First-principles data

Within DFT (LDA), a 2D sheet of palladium selenite (biaxially strained in plane by +3%) is found to have an electron affinity of 4.46 eV. A 2D sheet of ordered In₀.₅Ga₀.₅Se (uniaxial strain ε_xx = +3.2%, x ∥ shortest lattice vector) was studied in DFT (PBE) (remark: doubtful), where its electron affinity equals 4.28 eV. Within optB88-vdW, a sheet of SbVC2 (+2.4% biaxial strain in its plane) (remark: doubtful) is found to have an electron affinity of 5.21 eV. A sheet of CdCl2 (+2% uniaxial strain in its plane, at right angles to a shortest lattice vector) was studied in DFT (PBEsol), where its electron affinity equals 3.95 eV. A sheet of MgZnAsCl (-0.5% biaxial strain in its plane) was studied in hybrid DFT (HSE06) (remark: doubtful), where its electron affinity equals 3.59 eV. A 2D sheet of ordered SnS₁.₅Se₀.₅ was studied in DFT (r2SCAN) (remark: doubtful), where its electron affinity equals 5.11 eV. Within HSE06@PBE, a 2D sheet of Mo3 S1 Se7 W1 (biaxially strained in plane by -2%) (remark: doubtful) is found to have an electron affinity of 3.39 eV. A 2D sheet of Bi3 Sb1 Se2 Te4 (biaxially strained in plane by +0.75%) was studied in RPBE (remark: doubtful), where its electron affinity equals 4.68 eV. A 2D sheet of molybdenum trioxide was studied in revTPSS, where its electron affinity equals 6.50 eV. Within HSE06+D3(BJ), a 2D sheet of Bi4 Ge1 Se8 Sn1 (remark: doubtful) is found to have an electron affinity of 5.68 eV. Within DFT (LDA), a 2D sheet of germanium monoxide is found to have an electron affinity of 3.80 eV. A sheet of In2SeS (+4% uniaxial strain in its plane, at right angles to a shortest lattice vector) was studied in DFT (r2SCAN), where its electron affinity equals 4.52 eV. Within PBE0@PBE, a 2D sheet of Pd1 Pt1 S4 (biaxially strained in plane by -1.5%) is found to have an electron affinity of 4.62 eV. Within RPBE, a 2D sheet of platinum diselenide (biaxially strained in plane by -2%) is found to have an electron affinity of 4.18 eV. Within DFT (PBEsol), a 2D sheet of Re1 S4 V1 (at the lattice parameters of MoReS₄) is found to have an electron affinity of 4.55 eV. Within DFT (PBE), a 2D sheet of ordered In₀.₅Ga₀.₅S (remark: doubtful) is found to have an electron affinity of 4.44 eV. A sheet of Tl4O3 was studied in vdW-DF-cx, where its electron affinity equals 3.44 eV. A 2D sheet of Sb1 Sc1 Se2 Te1 was studied in HSEsol (remark: doubtful), where its electron affinity equals 4.03 eV. Within hybrid DFT (HSE06), a 2D sheet of Hf3 Se4 Te4 Zr1 (biaxially strained in plane by +3%) (remark: doubtful) is found to have an electron affinity of 4.55 eV. A sheet of AlN (-1.6% biaxial strain in its plane) was studied in hybrid DFT (HSE06), where its electron affinity equals 2.01 eV. A 2D sheet of ordered GeSe₀.₅Te₀.₅ (+2% in-plane uniaxial strain perpendicular to the shortest lattice vector) was studied in PBE0@PBE, where its electron affinity equals 3.10 eV. A 2D sheet of Bi1 Ge1 S4 Sb1 was studied in DFT (PBEsol) (remark: doubtful), where its electron affinity equals 5.08 eV. Within DFT (PBE), a 2D sheet of S2 Se2 Ti1 Zr1 (uniaxial strain ε_xx = +2%, x ∥ shortest lattice vector) is found to have an electron affinity of 5.43 eV. Within SCAN, a 2D sheet of Hf1 Pt1 Se4 is found to have an electron affinity of 4.87 eV.